Computed values

Compound	Symmetry	Case	Method	Result
V2Al	I4/mmm, tetragonal	-	LDA	DOS near EF (about ±0.2 eV) 0.885 states/eV per atom; average band velocity magnitude at EF 2.909 10⁵ m/s
pyrite-type magnesium peroxide	-	+3% [001] uniaxial strain	r2SCAN	lowest zone-centre optic mode frequency (negative when imaginary) 219.4 1/cm